Relaxed structures from a DFT study of Sn(NMe2)4 adsorbed on bare wurtzite ZnO(10-10)

They can include metastable forms and reference structures, such as a clean host or a free molecule. Learned potentials proposed many of the starting structures, and made any amorphous part.

A slab (C8H24N4O64SnZn64), relaxed in r2SCAN+rVV10 with the first 64 atoms held:
165
Lattice="12.9027 0 0 0 10.3924 0 0 0 33" pbc="T T F"
O 1.611 1.972 5
O 4.837 1.972 5
O 8.062 1.972 5
O 11.288 1.972 5
O 1.611 7.168 5
O 4.837 7.168 5
O 8.062 7.168 5
O 11.288 7.168 5
Zn 1.607 0.163 5.344
Zn 4.833 0.163 5.344
Zn 8.059 0.163 5.344
Zn 11.284 0.163 5.344
Zn 1.607 5.359 5.344
Zn 4.833 5.359 5.344
Zn 8.059 5.359 5.344
Zn 11.284 5.359 5.344
Zn 3.224 2.578 5.815
Zn 6.45 2.578 5.815
Zn 9.675 2.578 5.815
Zn 12.901 2.578 5.815
Zn 3.224 7.774 5.815
Zn 6.45 7.774 5.815
Zn 9.675 7.774 5.815
Zn 12.901 7.774 5.815
O 3.22 4.541 5.964
O 6.446 4.541 5.964
O 9.671 4.541 5.964
O 12.897 4.541 5.964
O 3.22 9.737 5.964
O 6.446 9.737 5.964
O 9.671 9.737 5.964
O 12.897 9.737 5.964
O 0.003 1.941 7.765
O 3.228 1.941 7.765
O 6.454 1.941 7.765
O 9.68 1.941 7.765
O 0.003 7.137 7.765
O 3.228 7.137 7.765
O 6.454 7.137 7.765
O 9.68 7.137 7.765
Zn -0.001 5.179 7.878
Zn 3.225 5.179 7.878
Zn 6.45 5.179 7.878
Zn 9.676 5.179 7.878
Zn -0.001 10.376 7.878
Zn 3.225 10.376 7.878
Zn 6.45 10.376 7.878
Zn 9.676 10.376 7.878
Zn 1.616 2.556 8.675
Zn 4.841 2.556 8.675
Zn 8.067 2.556 8.675
Zn 11.293 2.556 8.675
Zn 1.616 7.752 8.675
Zn 4.841 7.752 8.675
Zn 8.067 7.752 8.675
Zn 11.293 7.752 8.675
O 1.612 4.53 8.758
O 4.838 4.53 8.758
O 8.064 4.53 8.758
O 11.289 4.53 8.758
O 1.612 9.726 8.758
O 4.838 9.726 8.758
O 8.064 9.726 8.758
O 11.289 9.726 8.758
O 11.294 1.935 10.548
O 11.289 7.122 10.538
O 1.588 1.933 10.571
O 4.837 1.933 10.567
O 8.08 1.934 10.559
Zn 4.838 5.149 10.643
Zn 1.613 5.155 10.64
Zn 8.061 5.164 10.638
Zn 11.296 5.152 10.635
O 1.61 7.134 10.56
O 4.845 7.128 10.56
O 8.079 7.142 10.569
Zn 1.607 10.355 10.638
Zn 4.844 10.35 10.647
Zn 8.072 10.356 10.638
Zn 11.281 10.368 10.618
Zn 3.21 2.57 11.44
Zn 6.465 2.574 11.438
Zn 3.226 7.777 11.43
Zn 6.459 7.782 11.434
Zn 12.88 7.766 11.442
Zn 9.705 2.608 11.455
Zn 12.869 2.577 11.497
O 0.004 4.534 11.539
O 9.676 4.565 11.541
Zn 9.71 7.751 11.472
O 12.879 9.735 11.549
O 3.225 4.53 11.552
O 6.452 4.535 11.551
O 3.223 9.736 11.553
O 6.463 9.742 11.569
O 9.692 9.72 11.556
O 9.689 1.949 13.307
O 3.249 7.126 13.344
O 12.862 7.125 13.308
Zn 9.655 0.009 13.418
O 3.2 1.935 13.367
O 6.47 1.939 13.362
O 12.869 1.939 13.391
O 6.453 7.146 13.354
O 9.737 7.156 13.375
Zn 0.015 10.38 13.427
Zn 12.858 5.139 13.476
Zn 3.229 5.158 13.497
Zn 6.449 5.174 13.495
Zn 9.724 5.156 13.491
Zn 3.203 10.359 13.504
Zn 6.477 10.369 13.521
Zn 8.097 2.788 13.94
Zn 1.593 7.868 13.926
Zn 8.092 7.917 13.944
Zn 4.836 2.737 13.952
Zn 1.579 2.777 13.969
Zn 4.841 7.976 13.959
O 4.842 4.547 14.314
O 11.292 4.5 14.322
O 1.6 4.59 14.317
O 8.077 4.603 14.304
Zn 11.321 7.778 14.303
O 1.578 9.689 14.271
O 8.106 9.733 14.335
O 4.838 9.784 14.325
Zn 11.262 2.595 14.387
O 11.274 9.835 14.442
H 8.864 1.2 15.804
H 0.967 1.321 15.987
H 0.25 6.309 16.109
N 10.872 1.801 16.209
H 9.085 2.953 16.178
N 11.611 7.771 16.259
H 0.81 8.012 16.252
C 9.413 1.927 16.413
Sn 11.373 10.018 16.52
H 2.167 0.205 16.615
H 10.789 5.867 16.616
H 9.613 7.184 16.64
C 0.058 7.283 16.581
H 8.432 9.082 16.665
C 1.297 0.811 16.9
C 10.628 6.906 16.927
H 12.587 2.74 17.046
H 11.116 3.709 17.072
C 11.511 2.695 17.196
N 0.227 0.015 17.449
H 9.138 1.739 17.455
H 1.626 1.581 17.617
H 0.192 7.156 17.661
C 8.583 9.371 17.708
H 7.897 10.214 17.892
H 10.698 6.98 18.018
N 9.958 9.726 17.971
H 11.318 2.371 18.224
H 8.256 8.542 18.355
H 1.51 9.046 18.455
C 0.632 9.686 18.633
H 12.726 9.048 18.999
C 10.117 10.362 19.259
H 11.144 0.303 19.413
H 9.457 0.846 19.388
H 0.897 10.381 19.444
H 9.868 9.659 20.069

A slab (C8H24N4O64SnZn64), relaxed in r2SCAN+rVV10 with the first 64 atoms held:
165
Lattice="12.9027 0 0 0 10.3924 0 0 0 33" pbc="T T F"
O 1.611 1.972 5
O 4.837 1.972 5
O 8.062 1.972 5
O 11.288 1.972 5
O 1.611 7.168 5
O 4.837 7.168 5
O 8.062 7.168 5
O 11.288 7.168 5
Zn 1.607 0.163 5.344
Zn 4.833 0.163 5.344
Zn 8.059 0.163 5.344
Zn 11.284 0.163 5.344
Zn 1.607 5.359 5.344
Zn 4.833 5.359 5.344
Zn 8.059 5.359 5.344
Zn 11.284 5.359 5.344
Zn 3.224 2.578 5.815
Zn 6.45 2.578 5.815
Zn 9.675 2.578 5.815
Zn 12.901 2.578 5.815
Zn 3.224 7.774 5.815
Zn 6.45 7.774 5.815
Zn 9.675 7.774 5.815
Zn 12.901 7.774 5.815
O 3.22 4.541 5.964
O 6.446 4.541 5.964
O 9.671 4.541 5.964
O 12.897 4.541 5.964
O 3.22 9.737 5.964
O 6.446 9.737 5.964
O 9.671 9.737 5.964
O 12.897 9.737 5.964
O 0.003 1.941 7.765
O 3.228 1.941 7.765
O 6.454 1.941 7.765
O 9.68 1.941 7.765
O 0.003 7.137 7.765
O 3.228 7.137 7.765
O 6.454 7.137 7.765
O 9.68 7.137 7.765
Zn -0.001 5.179 7.878
Zn 3.225 5.179 7.878
Zn 6.45 5.179 7.878
Zn 9.676 5.179 7.878
Zn -0.001 10.376 7.878
Zn 3.225 10.376 7.878
Zn 6.45 10.376 7.878
Zn 9.676 10.376 7.878
Zn 1.616 2.556 8.675
Zn 4.841 2.556 8.675
Zn 8.067 2.556 8.675
Zn 11.293 2.556 8.675
Zn 1.616 7.752 8.675
Zn 4.841 7.752 8.675
Zn 8.067 7.752 8.675
Zn 11.293 7.752 8.675
O 1.612 4.53 8.758
O 4.838 4.53 8.758
O 8.064 4.53 8.758
O 11.289 4.53 8.758
O 1.612 9.726 8.758
O 4.838 9.726 8.758
O 8.064 9.726 8.758
O 11.289 9.726 8.758
O 1.614 1.925 10.538
O 1.611 7.129 10.548
O 4.828 1.944 10.566
O 8.059 1.931 10.56
O 11.296 1.938 10.562
Zn 1.617 5.169 10.619
Zn 4.829 5.158 10.639
Zn 8.06 5.155 10.645
Zn 11.302 5.156 10.642
O 4.829 7.128 10.557
O 8.069 7.129 10.567
O 11.319 7.128 10.57
Zn 1.606 10.346 10.635
Zn 8.067 10.345 10.643
Zn 4.844 10.36 10.638
Zn 11.293 10.351 10.642
Zn 0.026 2.567 11.447
Zn 6.445 2.583 11.438
Zn 9.677 2.579 11.429
Zn 3.203 7.8 11.45
Zn 6.442 7.77 11.438
Zn 9.697 7.766 11.439
Zn 3.197 2.552 11.469
O 9.681 4.538 11.55
Zn 0.035 7.773 11.498
O 12.9 9.729 11.544
O 3.228 9.756 11.536
O 0.026 4.535 11.56
O 3.207 4.521 11.553
O 6.442 4.543 11.562
O 6.452 9.731 11.551
O 9.68 9.726 11.551
O 0.042 1.923 13.318
O 9.651 1.929 13.343
O 3.23 7.134 13.3
O 6.448 1.95 13.357
O 3.17 1.951 13.364
Zn 3.237 5.196 13.418
Zn 12.901 5.177 13.445
O 0.033 7.125 13.389
O 6.439 7.135 13.361
O 9.706 7.131 13.365
Zn 6.426 5.172 13.508
Zn 9.692 5.164 13.496
Zn 0.053 10.327 13.488
Zn 3.18 10.346 13.484
Zn 6.455 10.37 13.496
Zn 9.677 10.352 13.498
Zn 11.309 2.665 13.921
Zn 4.813 7.984 13.941
Zn 4.806 2.715 13.957
Zn 8.059 2.778 13.964
Zn 8.071 7.934 13.953
Zn 11.329 7.971 13.966
Zn 1.587 2.581 14.297
O 4.795 4.538 14.316
O 11.319 4.491 14.259
O 8.061 4.588 14.321
O 1.62 9.668 14.316
O 8.063 9.744 14.313
O 4.827 9.797 14.304
O 11.306 9.783 14.317
Zn 1.653 7.757 14.367
O 1.63 4.627 14.468
H 4.118 6.795 15.89
N 2.034 6.986 16.207
H 2.455 0.678 16.319
H 12.889 0.973 16.341
N 1.43 2.526 16.261
H 12.222 2.626 16.296
H 11.495 4.711 16.323
H 3.573 8.449 16.319
H 4.884 4.949 16.509
C 3.423 7.378 16.508
H 3.474 2.107 16.614
Sn 1.713 4.774 16.568
C 0.129 2.004 16.691
C 2.492 1.663 16.8
H 1.248 8.849 16.821
H 0.117 7.487 16.967
C 1.159 7.79 17.088
C 11.615 5.018 17.363
C 4.705 4.586 17.518
H 11.193 6.036 17.45
H 5.153 3.578 17.571
H 3.684 7.17 17.552
H 0.029 2.022 17.784
N 3.296 4.548 17.845
N 0.092 4.978 17.791
H 2.389 1.522 17.881
H 10.989 4.366 17.993
H 1.43 7.676 18.142
H 5.261 5.214 18.231
H 3.645 2.888 19.111
C 3.064 3.821 19.077
C 0.242 5.531 19.12
H 2.011 3.56 19.203
H 12.638 6.505 19.214
H 1.289 5.678 19.384
H 12.7 4.864 19.874
H 3.364 4.418 19.952

A slab (C8H24N4O64SnZn64), relaxed in r2SCAN+rVV10 with the first 64 atoms held:
165
Lattice="12.9027 0 0 0 10.3924 0 0 0 33" pbc="T T F"
O 1.611 1.972 5
O 4.837 1.972 5
O 8.062 1.972 5
O 11.288 1.972 5
O 1.611 7.168 5
O 4.837 7.168 5
O 8.062 7.168 5
O 11.288 7.168 5
Zn 1.607 0.163 5.344
Zn 4.833 0.163 5.344
Zn 8.059 0.163 5.344
Zn 11.284 0.163 5.344
Zn 1.607 5.359 5.344
Zn 4.833 5.359 5.344
Zn 8.059 5.359 5.344
Zn 11.284 5.359 5.344
Zn 3.224 2.578 5.815
Zn 6.45 2.578 5.815
Zn 9.675 2.578 5.815
Zn 12.901 2.578 5.815
Zn 3.224 7.774 5.815
Zn 6.45 7.774 5.815
Zn 9.675 7.774 5.815
Zn 12.901 7.774 5.815
O 3.22 4.541 5.964
O 6.446 4.541 5.964
O 9.671 4.541 5.964
O 12.897 4.541 5.964
O 3.22 9.737 5.964
O 6.446 9.737 5.964
O 9.671 9.737 5.964
O 12.897 9.737 5.964
O 0.003 1.941 7.765
O 3.228 1.941 7.765
O 6.454 1.941 7.765
O 9.68 1.941 7.765
O 0.003 7.137 7.765
O 3.228 7.137 7.765
O 6.454 7.137 7.765
O 9.68 7.137 7.765
Zn -0.001 5.179 7.878
Zn 3.225 5.179 7.878
Zn 6.45 5.179 7.878
Zn 9.676 5.179 7.878
Zn -0.001 10.376 7.878
Zn 3.225 10.376 7.878
Zn 6.45 10.376 7.878
Zn 9.676 10.376 7.878
Zn 1.616 2.556 8.675
Zn 4.841 2.556 8.675
Zn 8.067 2.556 8.675
Zn 11.293 2.556 8.675
Zn 1.616 7.752 8.675
Zn 4.841 7.752 8.675
Zn 8.067 7.752 8.675
Zn 11.293 7.752 8.675
O 1.612 4.53 8.758
O 4.838 4.53 8.758
O 8.064 4.53 8.758
O 11.289 4.53 8.758
O 1.612 9.726 8.758
O 4.838 9.726 8.758
O 8.064 9.726 8.758
O 11.289 9.726 8.758
O 1.636 1.944 10.571
O 4.859 1.938 10.565
O 8.051 1.934 10.563
O 11.275 1.944 10.569
Zn 4.833 5.147 10.635
Zn 8.074 5.149 10.63
Zn 11.29 5.15 10.643
Zn 1.605 5.153 10.637
O 1.606 7.13 10.558
O 4.83 7.126 10.553
O 8.072 7.126 10.552
O 11.295 7.127 10.559
Zn 1.613 10.364 10.641
Zn 4.837 10.365 10.634
Zn 8.066 10.361 10.635
Zn 11.291 10.363 10.638
Zn 0.004 2.583 11.422
Zn 3.22 7.782 11.427
Zn 6.452 7.778 11.409
Zn 9.68 7.77 11.435
Zn 12.901 7.786 11.437
Zn 3.268 2.577 11.481
Zn 6.457 2.565 11.529
Zn 9.641 2.58 11.473
O 3.216 4.539 11.537
O 6.457 4.527 11.503
O 6.45 9.735 11.54
O 9.68 9.729 11.546
O 9.679 4.542 11.555
O 12.901 4.542 11.564
O 0 9.746 11.565
O 3.225 9.741 11.556
O 0.005 1.953 13.346
O 3.206 7.139 13.339
O 6.456 7.105 13.3
O 3.27 1.965 13.391
O 6.456 1.969 13.418
O 9.665 1.953 13.37
Zn 6.476 5.112 13.413
O 9.676 7.122 13.351
O 0 7.16 13.36
Zn 3.243 0.001 13.489
Zn 6.442 0.01 13.46
Zn 9.638 5.142 13.496
Zn -0.001 5.192 13.506
Zn 3.229 5.16 13.465
Zn 9.672 10.384 13.469
Zn 12.898 10.382 13.513
Zn 1.632 2.771 13.926
Zn 11.287 2.784 13.918
Zn 4.85 7.923 13.909
Zn 8.047 7.938 13.929
Zn 1.617 7.993 13.952
Zn 11.275 7.969 13.953
Zn 8.071 2.626 14.315
Zn 4.862 2.699 14.301
O 8.041 4.542 14.337
O 1.615 4.576 14.328
O 4.853 4.607 14.264
O 11.282 4.587 14.326
O 4.851 9.727 14.303
O 8.052 9.747 14.284
O 1.625 9.797 14.341
O 11.276 9.776 14.34
H 5.555 5.838 15.926
H 7.209 6.463 15.944
H 9.385 0.51 16.27
H 10.359 2.646 16.33
H 3.638 0.739 16.386
N 8.281 2.298 16.377
N 4.819 2.48 16.368
H 9.373 4.115 16.358
H 5.357 0.425 16.458
H 2.761 2.94 16.487
H 3.824 4.347 16.474
H 7.675 0.268 16.555
C 6.346 6.208 16.584
C 8.519 0.907 16.811
C 4.577 1.093 16.823
C 9.461 3.107 16.76
C 3.713 3.335 16.86
H 6.012 7.126 17.088
Sn 6.591 3.224 17.267
N 6.698 5.219 17.582
H 9.602 3.131 17.848
H 8.703 5.927 17.774
H 8.733 0.86 17.885
H 4.497 1.037 17.914
H 3.664 3.34 17.957
C 7.827 5.665 18.386
H 6.798 0.533 18.82
H 7.536 6.563 18.947
H 8.126 4.903 19.108
N 6.504 2.59 19.191
C 6.573 1.215 19.637
H 5.876 4.482 19.86
H 5.619 0.891 20.081
C 6.012 3.468 20.234
H 7.348 1.083 20.407
H 5.044 3.12 20.627
H 6.711 3.506 21.083
